- Zr3Pd2CuAl3 (space group P-62m): DFT (r2SCAN) interband ε2 (0.5 eV) 34, interband ε2 (0.75 eV) 53, interband ε2 (1 eV) 39, interband ε2 (1.25 eV) 31, interband ε2 (1.5 eV) 35, interband ε2 (2 eV) 25
- cesium calcium chromium fluoride CsCaCrF₆ (space group No. 74): hybrid DFT (HSE06) calculated least direct gap 5.41 eV